formula, space group, theory, remark, hole eff. mass (directional harmonic avg.) [mₑ]
SnO₂, P6₃mc, GLLB-SC, doubtful, 2.164
BeZn₂F₆, C222, GLLB-SC, doubtful, 3.102